* tetragonal LiBa₂LuSi₂ (No. 115): DFT (r2SCAN) ΔEf -0.5 eV per atom